Calculated properties

| formula | space group | case | theory | remark | result |
|---|---|---|---|---|---|
| ScInN2 | R-3m | (10-10) surface, 3.8 Å film | DFT-HSE06 | - | E$_{vac}$ − E$_{CBM}$ 3.58 eV |
| NiCo$_2$S$_4$ | No. 141 | point defect $\mathrm{Co_{Ni}}^{×}$, 28-atom supercell, referenced to the pure elements | DFT-PBEsol | doubtful: it includes the strain energy of another functional's geometry | formation energy 0.21 eV |